Calculated properties

## cubic calcium metasilicate perovskite [Pm-3m, cubic], under biaxial strain of +4.5% in the (110) plane, other dimensions fixed
r2SCAN results
lowest optical phonon frequency at Γ (imaginary shown as negative): 126.8 cm^-1
mean clamped-ion dielectric constant: 3.623
directionally averaged long-wavelength refractive index: 1.903
experiment: unstrained CaSiO3 (wollastonite, P-1): refractive index = 1.61 (at 589 nm, anisotropic crystal)

## Ta4W [R-3m, rhombohedral]
PBEsol results
lowest optical phonon frequency at Γ (imaginary shown as negative): 130.9 cm^-1